Calculated properties

formula & space group & case & functional & remark & result \\
\hline
Ge-Si bond-breaking step in wet etching of SiGe (modeled by the GeH$_3$-SiH$_3$ cluster) by liquid water & - & neat H₂O, direct path not via an adduct, 3 added explicit H₂O & LC-ωPBE-D3(BJ)/SMD//B3LYP-D4 & this method missed its lab check; in ωB97M-V/SMD it lies below a neighboring minimum, so is no barrier from that side & free energy of the second transition state (2 hydrogen transfers) with respect to the isolated reactants at 25 °C 184.0 kJ/mol \\
Ag in place of one Ir atom 2.3 Å below the Al/Ir-terminated IrAl(110) surface & - & - & r2SCAN+rVV10 on rescaled rev-vdW-DF2 geometries & the same calculation in rev-vdW-DF2 missed its lab check on pure metals & substitutional energy of Ag at the Ir site (μ_Ag and μ_Ir from the pure solids) 1.87 eV; seg. energy (ref. like site at depth 4.4 Å, negative favors this site) -0.63 eV \\
gas-phase dissociation Mo(PhEt)2⁺ → Mo(PhEt) + PhEt⁺ & - & PhEt: ethylbenzene & ωB97M-V//ωB97X-D3(BJ) & not checked against measurements & dissociation energy at 0 K 6.98 eV \\
low-density a-InGaZnO$_4$ model with ρ = 4.75 g·cm⁻³ & - & O atom (bonded to 2 In, 1 Ga and 1 Zn; 3.17 Å from the defect) at an O vacancy (charge +2; the missing O was bonded to 1 In and 1 Ga; nearest metals In at 2.4 Å, Ga at 2.5 Å, In at 3.0 Å, Ga at 3.3 Å and Zn at 3.3 Å) & DFT (r2SCAN) & such values missed their lab check; a learned potential made the glass; includes a lasting rearrangement of the glass & ¹⁷O quadrupole coupling constant (C_Q) 3.50 MHz; quadrupole asymmetry parameter η 0.23 \\
the reaction TiF2* → TiF* + F* on Si/Ti-terminated Ti5Si3(0001) & - & - & harmonic transition-state theory on optB88-vdW//rev-vdW-DF2 & the same calculation in rev-vdW-DF2 missed its lab check on barriers; the program warned about an electronic state; its magnetic state may differ from rev-vdW-DF2's & log₁₀ of the forward rate constant k$_f$ (s⁻¹) at 200 °C 5.5; log₁₀ of the forward rate constant k$_f$ (s⁻¹) at 300 °C 6.8; log₁₀ of the forward rate constant k$_f$ (s⁻¹) at 400 °C 7.7; log10 of the backward rate constant in site⁻¹ s⁻¹ at 300 °C and unit coverages 4.4 \\
BaIr2In9 & P6/mmm & r2SCAN structure & PBEsol + Boltzmann transport with a constant mean free path & not checked against measurements & transverse orbital magnetoresistance Δρ/ρ at Bλ = 100 T nm (averaged over three axes) 1.3 %; transverse orbital magnetoresistance Δρ/ρ at Bλ = 1000 T nm (averaged over three axes) 44 %; longitudinal Lorentz-force magnetoresistance Δρ/ρ$_0$ (three-axis mean, B × mean free path = 100 T nm) 0.57 %; longitudinal Lorentz-force magnetoresistance Δρ/ρ$_0$ (three-axis mean, B × mean free path = 1000 T nm) 19 % \\
gas-phase reaction WCl6 → WCl5 + Cl & - & - & rev-vdW-DF2//PBE0-D3(BJ) & spin-orbit coupling is treated only roughly & enthalpy change for the reaction at 298 K 258.3 kJ/mol \\
a free-standing (101) film of 6 cation layers cut from rutile (P42/mnm) GeO2 & - & bare & r2SCAN+rVV10 & this method missed its lab check & cation interlayer relaxation Δd_1,2 vs. bulk (counted from the surface inward, top and bottom averaged) 0.0 %; cation interlayer relaxation Δd_2,3 vs. bulk (counted from the surface inward, top and bottom averaged) 0.5 %; cation interlayer relaxation Δd_3,4 vs. bulk (counted from the surface inward, top and bottom averaged) -0.1 % \\
gas-phase reaction SiCl(CH$_3$)$_3$ + CH$_3$OH → Si(CH$_3$)$_3$(OCH$_3$) + HCl & - & - & ωB97M-V//ωB97X-D3(BJ) & this method missed its lab check on activation energies & singlet TS enthalpy relative to isolated reactants (T = 298 K) 89.9 kJ/mol \\
initially bare Si0.5Ge0.5(100), with buckled dimers (p(2×2)), after adsorbing 8.2 Br per nm² & - & surface unit cell of 1.23 nm² & r2SCAN+rVV10 & a rebuilt layer, which a real surface needn't reach; one random arrangement of the alloy & mean Bader charge of lifted surface Si bonded to 3 Br from the added atoms, before modification 0.21 e; mean q$_{Bader}$(Si) after modification, lifted surface Si bonded to 3 added Br atoms 2.10 e \\
H interstitial in 3:1:1 (In:Ga:Zn) amorphous In-Ga-Zn oxide & - & mean value over the sites & HISS & a learned potential made the glass; not checked against measurements & lowest single-hop barrier for proton transfer to another O, charge +1 0.69 eV \\
gaseous Ge(SH)2 & - & name: bis(sulfanyl)germanium & binary-encounter-Bethe (BEB) theory on Hartree-Fock orbitals with an ωB97M-V threshold & not checked against measurements & electron-impact total ionization cross section (TICS) at 10 eV 0.166 Å²; electron-impact total ionization cross section (TICS) at 12 eV 1.09 Å²; electron-impact total ionization cross section (TICS) at 15 eV 2.99 Å²; electron-impact total ionization cross section (TICS) at 20 eV 5.98 Å²; electron-impact total ionization cross section (TICS) at 30 eV 9.44 Å²; electron-impact total ionization cross section (TICS) at 50 eV 11.6 Å² \\
O_i near the a-Al$_2$O$_3$/a-InGa$_3$Zn$_2$O$_8$ interface & - & 1.2 Å into the amorphous Al2O3 from interface 2, bonded to 1 Ga + 1 O + 1 Zn at charge +2, bonded to 2 Al + 1 Zn at charge -2 & hybrid DFT (HSE06) & one site in one model; a metastable level; includes a wider rearrangement of the stack; not converged with the cell's size; this method missed its lab check; includes rebonding & vertical trap level E$_T$ − E$_V$(a-InGa$_3$Zn$_2$O$_8$) for charge -1 → -2 3.69 eV; E$_{rel}$ (q: -1 → -2, after the vertical transition) 1.88 eV; vertical trap level E$_T$ − E$_V$(a-InGa$_3$Zn$_2$O$_8$) for charge -2 → -1 0.35 eV; E$_{rel}$ (q: -2 → -1, after the vertical transition) 1.45 eV; mass-weighted atomic displacement on charge capture or emission, ΔQ (-1/-2) 11.9 amu^½ Å \\
amorphous SiO$_2$ surface model (OH coverage = 4.1 nm⁻²) & - & band of the symmetric C-H stretch of CH3 bonded to N (2 modes per cell) at the reacting site after the step O-H* + O-Hf(NEtMe)3* → (O)2Hf(NEtMe)2* + HNEtMe (earlier: Hf(NEtMe)4 binds at O-H and loses NEtMe as HNEtMe), 1.5 nm² supercell & DFT (PBEsol) & not checked against measurements; one small patch, and a learned potential made the glass; the product may have lower forms & infrared intensity per cell for polarization perpendicular to the surface 6.4 km/mol \\
the second intermediate in the aqueous cleavage of the Ge-Ge bond of GeHF2-GeH3 (a cluster model of germanium) by F⁻ & - & 3 further explicit waters, etchant at 1 mol/L, associative path; at this point: adduct & ωB97M-V/SMD//B3LYP-D4 & - & Ge–Ge(leaving group) Wiberg bond index 0.86; intrinsic atomic orbital (IAO) charge on the Ge center 1.21 e; leaving-germanium IAO charge 0.15 e; bond order (Wiberg) of the new Ge–O linkage 0.29 \\
a-In–Ga–Zn–O with cation ratio In:Ga:Zn = 1:2:1 & - & Ga atom (bonded to 4 O; 3.33 Å from the defect) at an O vacancy holding one H (charge -1; as H on metal; the missing O was bonded to 1 In, 1 Ga and 1 Zn; nearest metals In at 2.0 Å, Zn at 2.1 Å, Ga at 2.6 Å, Ga at 3.2 Å and Zn at 3.5 Å) & LAK on r2SCAN geometries & such values missed their lab check; a learned potential made the glass; metals trap two of the electrons, and in HSE06 such forms are almost never as stable as charge +1; includes a lasting rearrangement of the glass & ⁷¹Ga quadrupolar coupling constant C_Q 9.7 MHz \\
the reaction Al(N(CH3)2)Cl2* → Al(N(CH3)2)Cl* + Cl* on Al/Rh-terminated RhAl(110) & - & - & r2SCAN+rVV10//rev-vdW-DF2 & the same calculation in rev-vdW-DF2 missed its lab check & reaction barrier measured from the adsorbed reactant 0.15 eV; apparent activation barrier, referenced to the gas-phase reactant -2.45 eV \\
nickel monoaluminide & Pm$\bar{3}$m & N hopping between interstitial positions, NH$_3$ and H$_2$ partial pressures of 1 bar each, dilute-solution approximation, compound formation neglected & PBEsol + harmonic transition-state theory on rescaled r2SCAN geometries and vibrations & not checked against measurements & common logarithm of the permeability coefficient in atoms per metre per second at 100 °C -12.1; common logarithm of the permeability coefficient in atoms per metre per second at 400 °C 3.9; common logarithm of the permeability coefficient in atoms per metre per second at 800 °C 11.5 \\
HCl + Zn(OH)(OZn(OH)(H$_2$O)$_2$)(H$_2$O)$_2$ = ZnCl(OH)(H$_2$O)$_2$ + Zn(OH)$_2$(H$_2$O)$_2$ (aqueous, left to right) & - & 1 mol dm⁻³ in pure water, undissociated forms, no explicit solvent & PBE0-D3(BJ)/SMD//B3LYP-D4 & checked against only a few measurements & change in Gibbs energy on reaction at 25 °C -49.2 kJ/mol \\
Se-site F in free-standing InSe single layer & - & - & r2SCAN+rVV10 with spin–orbit coupling & such values missed their lab check & ε(+1/0) − E$_v$ 1.28 eV; E$_c$ − ε(+1/0) 0.76 eV; defect level ε(+1/0) with respect to the vacuum level -4.96 eV; ε(0/−1) − E$_v$ 1.59 eV; E$_c$ − ε(0/−1) 0.46 eV; defect level ε(0/-1) with respect to the vacuum level -4.65 eV \\
metathesis reaction RhCl3 + AlH3 → RhHCl2 + AlH2Cl in the gas phase & - & - & ωB97M-V//ωB97X-D3(BJ) & not checked against measurements; a ground state's spin is unsure & molar reaction enthalpy Δ$_r$H at T = 298 K -186.2 kJ/mol; Δ$_r$G(100 °C, 1 bar) -197.7 kJ/mol; Δ$_r$G(200 °C, 1 bar) -200.9 kJ/mol; Δ$_r$G(300 °C, 1 bar) -204.1 kJ/mol; Δ$_r$G(400 °C, 1 bar) -207.4 kJ/mol \\
gas-phase dissociative electron attachment e⁻ + GaF3(SMe2) → GaF2(SMe2)⁻ (as loosely held pieces) + F & - & - & B2GP-PLYP-D3(BJ)//ωB97X-D3(BJ) & not checked against measurements & minimum energy thermochemically required for the reaction at 0 K 3.24 eV \\
H-doped (20$\bar{2}$1)[1$\bar{2}$10] symmetric tilt grain boundary in hcp Ru & - & interstitial dopant, areal concentration 4.18×10¹⁸ m⁻² & DFT (r2SCAN) & - & nearest-neighbor H-Ru distance (shortest) 1.92 angstrom; Bader partial charge on the H solute -0.21 e; extra boundary-normal displacement of the grains compared with the clean boundary (positive = expansion) 0.06 angstrom \\
4H-carborundum & - & Sn substitutional on C, polytype 4H, site C_h, q = +2, N$_{def}$ = 1E20 cm^-3, carrier scattering excluded & PBEsol (partly with r2SCAN force constants) + T-matrix and Boltzmann transport & the same calculation in r2SCAN missed its lab check on dopants that give free carriers; the defect's scattering is probably a little low; rough, as its electronic state depends on the k-points; the force constants are rough; sensitive to a small gap between the defect's levels & average inverse phonon lifetime due to defects at 2 THz 9.7 ns⁻¹; average inverse phonon lifetime due to defects at 3 THz 330 ns⁻¹; average inverse phonon lifetime due to defects at 4 THz 170 ns⁻¹; average inverse phonon lifetime due to defects at 6 THz 200 ns⁻¹; average inverse phonon lifetime due to defects at 8 THz 180 ns⁻¹; average inverse phonon lifetime due to defects at 12 THz 140 ns⁻¹ \\
a-InGaO (In:Ga = 1:5) & - & O atom (bonded to 2 Ga; to 3 Ga without the defect; 2.75 Å from the defect) at an O vacancy (charge 0; the missing O was bonded to 2 In and 2 Ga; nearest metals In at 2.0 Å, In at 2.0 Å, Ga at 2.1 Å, Ga at 2.5 Å and Ga at 3.1 Å) & DFT (r2SCAN) & such values missed their lab check; a learned potential made the glass & ¹⁷O quadrupole coupling constant (C_Q) 5.27 MHz; quadrupole asymmetry parameter η 0.89 \\
H interstitial in 1:1:2 (In:Ga:Zn) amorphous In-Ga-Zn oxide & - & independent structural model 8 with 162 atoms & HISS + transition-state theory with r2SCAN prefactors & a learned potential made the glass; the activation energy is too high, to judge by measurements & effective activation energy of defect diffusion, charge state +1, 100 to 400 °C 1.13 eV; base-10 logarithm of the diffusivity prefactor D$_0$ in cm²/s in the +1 charge state, 100–400 °C -1.9 \\
gas-phase dissociative ionization e⁻ + BMeCl → BMe⁺ + Cl + 2 e⁻ & - & - & B2GP-PLYP-D3(BJ)//ωB97X-D3(BJ) & not checked against measurements & minimum energy thermochemically required for the reaction at 0 K 12.73 eV \\
bare Cu(111) & - & O atom (bonded to C, and to Cu of the surface) of intact adsorbed CF3COOH, coverage 1.14 per nm² & r2SCAN ΔSCF on r2SCAN+rVV10 geometries & not checked against measurements & chemical shift of the oxygen 1s binding energy relative to oxygen bonded to carbon in CF$_3$COOH vapour, corrected by adding the work function of the adsorbate-free surface -2.30 eV; initial-state O 1s chemical shift referenced to C-bonded O in the free CF$_3$COOH molecule, after adding the surface's pre-adsorption work function 1.02 eV; O 1s core-level shift minus its initial-state part, both relative to O bonded to C in gas-phase CF$_3$COOH and with the adsorbate-free surface work function added -3.32 eV \\
clean Si(001)-(2×1) under +1.5% biaxial strain & - & reaction Sb (adatom) + Si (top layer) → Sb (top layer) + Si (adatom) (incorporation of an adatom), surface cell area 2.44 nm² & r2SCAN+rVV10 & - & average bond length between the Sb adatom and the host atoms 2.58 angstrom; average distance from the top-layer Sb atom to its bonded host neighbors 2.62 angstrom \\
aqueous [Ru(C6H5N3)(H2O)5]³⁺ & - & octahedral, doublet, ligand bound by 1 ring N, protonated at ring N; ligand, in any protonation state: benzotriazole & B3LYP-D4/C-PCM with no outer waters & - & maximum harmonic frequency ω$_{max}$ 3780 cm^-1 \\
gas-phase reaction Al(triaz)3 → Al(triaz)2 + triaz & - & triaz: 1,3-diisopropyltriazenido & a collision-limit estimate on r2SCAN-D4//PBE0-D3(BJ) & not checked against measurements & upper limit of log10 k∞ (k∞ in s⁻¹) at 200 °C -22.2; upper limit of log10 k∞ (k∞ in s⁻¹) at 300 °C -14.2; upper limit of log10 k∞ (k∞ in s⁻¹) at 400 °C -8.7 \\
a-In–Ga–Zn–O with cation ratio In:Ga:Zn = 4:2:3 & - & O atom (bonded to 2 In, 1 Ga and 1 Zn; 2.28 Å from the defect) at an O vacancy holding one H (charge -1; as H on metal; the missing O was bonded to 2 In and 2 Zn; nearest metals Zn at 1.8 Å, Zn at 1.9 Å, In at 2.1 Å, In at 2.5 Å and Zn at 3.6 Å) & DFT (r2SCAN) & not checked against measurements; a learned potential made the glass; it may ionize in a larger cell; metals trap two of the electrons, and in HSE06 such forms are almost never as stable as charge +1; without the cell's charged background, about 0.2 eV higher per unit of positive charge; with the core hole its sign may differ & O 1s XPS binding energy shift (initial-state approximation) referenced to the mean of all O sites in the defect-free film 0.07 eV; initial-state ΔBE(O 1s) vs. the same atom without the defect 0.29 eV \\